{"compound": "Ta6SnGe", "space_group": "Pm-3", "system": "neutral Ta-site vacancy, simulation box of 32 atoms", "method": "GGA-PBEsol", "average outward breathing displacement of the defect's nearest neighbours [Å]": 0.010, "maximum atomic displacement in the host lattice [Å]": 0.218}